Computed values

Cu on Ga's site at the Sb core of the 90° Shockley partial in cubic GaSb (F-43m, cubic) (Burgers vector 1/6⟨112⟩, line along ⟨110⟩, glide plane (111), core structure: glide set, with the double-period reconstruction, one defect per 17.3 Å of line) was studied in r2SCAN (remark: this method missed its lab check in Si; includes the potential of a charged line, which depends on the cell), where its defect–dislocation binding energy at EF = EV + 0.07 eV, positive for attraction equals 0.75 eV and its defect–dislocation binding energy at EF = EV + 0.35 eV, positive for attraction equals 0.82 eV. Cr on Sn's site in rutile SnO2 (P42/mnm) (charge 0, spin 1, about D2h symmetry, nucleus: Cr with 6 O at 1.93 to 1.96 Å, part of the defect and with the most spin) was studied in HSE06 (remark: not checked against measurements), where its ⁵³Cr quadrupole coupling constant equals 36.6 MHz and its ηQ equals 0.26. Within HSE06, interstitial F near the a-Al₂O₃/a-InGaZn₄O₇ interface (7.0 Å into the amorphous InGaZn4O7 from interface 1, bonded to 1 In + 1 Zn at charge +1, bonded to 1 In + 1 Zn at charge -1) (remark: one site in one model; involves a charge at which the stack's own anions bond to each other; this method missed its lab check; includes rebonding) is found to have a configuration coordinate displacement ΔQ for the +1/-1 transition of 11.0 amu^½ Å. An O atom (bonded to 3 Zr at 2.00 to 2.25 Å; 1.9 Å from the defect's centre; 5.3 Å into the amorphous ZrO2 from the electrode's outer plane) at an O vacancy (4.1 Å into the amorphous ZrO2 from the electrode's outer plane) in a stack of TiN(001)/a-ZrO₂/TiN(001) stack with 5.2 extra O atoms per nm² was studied in r2SCAN ΔSCF (remark: atoms' shifts narrowly missed their lab check; one small model of the interface; includes a wider rearrangement of the stack; atoms move off their sites; a lower structure may be missing; the shift's zero is unsure by a few tenths of an eV), where its O 1s binding energy shift with respect to the average in defect-free amorphous ZrO₂ at 3–5.5 Å from the metal equals -0.11 eV.